Calculated properties

Q: What does SevenNet-l3i5 (machine-learned potential) give for Au3AgCu4Sn4 (Amm2, No. 38)?
A: The bulk modulus B0 is 87 GPa.

Q: What does LDA give for LaPbAlZrO6 (F-43m, No. 216)?
A: The direction-averaged hole mass mh (harmonic mean) is 0.823 m0.

Q: What does GGA-PBEsol give for Sr3O2Se (P-3m1)?
A: The low-frequency dielectric constant is 19.9.

Task: estimate the MACE-MPA-0 (machine-learned potential) result for AgCo (Pmmn, No. 59) (same cell size and shape as AgAl) (remark: without LO-TO splitting).
Answer: ω_max(Γ) 187 1/cm

Task: estimate the GGA-PBE result for Ba2HfReO6 (P4/mmm, No. 123).
Answer: electronic density of states near the Fermi level (within about 0.2 eV) 0.267 states/eV per atom

Task: estimate the GGA-PBE result for Ge7C (P3m1, No. 156).
Answer: density 5.142 g/cm³, average nearest-neighbor distance 2.309 Å, lattice constant a 3.891 Å, lattice constant c 12.82 Å and average C-site bond length (4 nearest neighbors) 2.240 Å

Q: What does PBE+U give for Bi2FeAlO6 (P4/mmm, No. 123) (pressure: 3 GPa) (remark: doubtful)?
A: The net magnetic moment μ is 0.49 Bohr magnetons per atom.

Task: estimate the GLLB-SC result for a freestanding sheet of ordered MoSe0.5S1.5 (+2.4% uniaxial strain along the shortest lattice vector).
Answer: electron effective mass m* 0.44 m0

Q: What does PET-OMAD-S (machine-learned potential) give for Li2AuPtCd4 (R3m)?
A: The cell volume per atom is 17.2 Å3/atom.

Task: estimate the HSE06@PBE result for cubic BaF2 (Fm-3m) (-2% biaxial strain in the (110) plane).
Answer: calculated band gap 8.70 eV
In the lab, unstrained BaF2 (fluorite, Fm-3m) shows a band gap of 10.59 eV (low temperature).

Task: estimate the PW91 result for ordered Hg0.375Zn0.625S (P3m1, No. 156).
Answer: electron effective mass m* 0.09 m0

Task: estimate the PET-OMat-S (machine-learned potential) result for Co2HfWO8 (Amm2, No. 38) (remark: not the ground state).
Answer: cell volume per atom 13.6 Å3/atom

Q: What does GGA-PBEsol give for In4AlAs5 (R3m) (+4.5% shear strain between [0001] and [1-100])?
A: The calculated band gap is 0.00 eV.

Q: What does GGA-PBE give for Au2SnSe3 (Imm2, No. 44)?
A: The cell volume per atom is 29.1 Å3/atom.

Task: estimate the MACE-MPA-0 (machine-learned potential) result for In2Ga3AlN6 (Cm, No. 8) (+1.5% equibiaxial strain in (100)).
Answer: elastic strain energy 5.570 meV per atom and mean in-plane stress σ∥ (positive = tensile) 4.436 GPa

Task: estimate the GGA-PBE result for CoNi3Ge2Si2 (P4mm, No. 99) (+1.6% axial strain in the [001] direction).
Answer: electronic density of states near the Fermi level (within about 0.2 eV) 0.218 states/eV per atom